First-principles data

Compound & System & Theory & Remark & Result \\
\hline
6-atom Cu cluster on H-passivated Si(111) with one H per surface Si atom & lowest-energy geometry found, no chemical reaction with the support & r²SCAN+rVV10 & this method missed its lab check; a larger cell may hold a lower, longer shape; rests on an intact structure that is metastable against reacting with the surface & energy per atom relative to the bulk metal 1.42 eV; binding energy per atom relative to free atoms (positive = bound) 2.72 eV; ΔE of fission into supported clusters of size 4 and 2 1.94 eV; ΔE of fission into supported clusters of size 3 and 3 2.32 eV \\
amorphous InGaZnO4 of low density (4.75 g/cm³) & Ga atom (bonded to 4 O at 1.81 to 1.92 Å), defect-free, quenched sample 7 & LAK on r²SCAN geometries & such values missed their lab check; a learned potential made the glass & ⁷¹Ga quadrupolar coupling constant C_Q -20.1 MHz \\
a-SiO2 with Si-CH3 species at an areal density of 4.1 nm⁻² & etch step (*O)2Si(CH3)2 + H2O(g) → (*O)2Si(CH3)(OH) + CH4(g) (H2O replacing CH3), attack on the 1.85 Å bond of the Si with pre-reaction bonds to O (1.64, 1.65 Å) and C (1.84, 1.85 Å), in a cell of 1.45 nm² & r²SCAN+rVV10 & may include the release of crowding strain; one patch of a glass that a learned potential made; one site of one small amorphous model & top of the slab's occupied states relative to vacuum at the end of the step, with any evolved gas removed -7.73 eV; vacuum-referenced energy of the slab's lowest unoccupied state after reaction and desorption of any volatile product -1.32 eV; Δμ per cell along the outward normal (final minus initial surface, any gaseous product removed) -0.16 e Å \\
Na + Sc system (two neutral atoms in free space) & head-on impact, CM-frame energies, lowest electronic state obtained & scalar-relativistic r²SCAN & not checked against measurements & distance of closest approach at 1000 eV 0.4087 Å; distance of closest approach at 3000 eV 0.2503 Å \\